Simulation summary

Sr2MnPaO6 (space group I4/mmm, #139) by r2SCAN+U shifted to the HSE06 gap => n(E ⊥ c) at 589 nm 2.10, refractive index along the c axis at 589 nm 2.00
RbCaScF6 (space group Imma, #74) by r2SCAN shifted to the HSE06 gap => index of refraction for a-polarized light (589 nm) 1.41, refractive index along the b axis at 589 nm 1.39, refractive index along the c axis at 589 nm 1.40
Cs3SiS3 (space group C2/m, #12) by r2SCAN+rVV10 shifted to the HSE06 gap => refractive index at 589 nm at 39° to the c axis 2.01, refractive index at 589 nm in a direction 13° from the a axis 2.03, refractive index along the b axis at 589 nm 2.04
KNa2PS4 (space group I-42m, #121) by r2SCAN+rVV10 shifted to the HSE06 gap => n(E ⊥ c) at 589 nm 1.99, refractive index along the c axis at 589 nm 1.97
BaMg3GeN4 (space group Cm, #8) by r2SCAN shifted to the HSE06 gap => refractive index along the c axis at 589 nm 2.37, refractive index along the b axis at 589 nm 2.40, n(589 nm) for E ⊥ bc 2.42
Ba3Ir(CN)3 (space group P63/m, #176) by r2SCAN shifted to the HSE06 gap => n(E ⊥ c) at 589 nm 3.27, refractive index along the c axis at 589 nm 2.57
K8As2Te (space group Immm) by r2SCAN+rVV10 shifted to the HSE06 gap => index of refraction for a-polarized light (589 nm) 2.61, refractive index along the b axis at 589 nm 2.57, refractive index along the c axis at 589 nm 2.86
Tl2PmDyS4 (space group P2/m) by r2SCAN+rVV10 shifted to the HSE06 gap => refractive index along the b axis at 589 nm 2.74, index of refraction for a-polarized light (589 nm) 2.75, refractive index along c* at a wavelength of 589 nm 2.82